Calculated properties

Crystal, Symmetry, Case, Functional, Remark, Position of filled surface states above the valence band edge [eV], Depth of empty surface states below the conduction band minimum [eV], Mean of the two principal surface stresses (tension positive) [N/m]
Sn9TiO20, C2/m, "(10-1) facet, terminated by 5 O over TiSn9O10", r²SCAN, -, 0.44, 0.15, 0.7
ZnPr2BaO5, I4/mcm, "(101) facet, terminated by half a layer of O over Pr", r²SCAN, 4f levels left out, 0.13, 0.46, -0.3